Computed values

an unsupported 6-cation-layer (010) slab cleaved from ferroelectric o-Hf0.5Zr0.5O2 (Pca21) (c-axis polarization, alternating hafnium and zirconium planes, uncovered surfaces) was studied in r²SCAN+rVV10 (remark: not checked against measurements; it may have no barrier to the lower form; only metastable), where its surface energy (mean of both faces) equals 2.20 J/m2, its energy relative to the bulk monoclinic (P21/c) phase equals 647.0 meV per cation, its energy above the lowest structure found for this film equals 74 meV per cation and its magnitude of the difference between its faces' vacuum levels equals 0.00 eV.